First-principles data

At the WC level, spinel magnesium scandium sulfide shows a min. optical phonon freq. at Γ (imag. as negative) of 81.50 cm-1.

According to SevenNet-0 (machine-learned potential), BaSnO2F2 in R3m has a min. optical phonon freq. at Γ (imag. as negative) of 64.04 cm-1.

According to PBEsol, AlB2-type Al2Th (+2.4% uniaxial strain along [0001], other dimensions held) has a min. optical phonon freq. at Γ (imag. as negative) of 136.8 cm-1.

According to PBEsol, monoclinic titanium niobium nitride (TiNb2N3) in C2/m has a min. optical phonon freq. at Γ (imag. as negative) of 57.26 cm-1.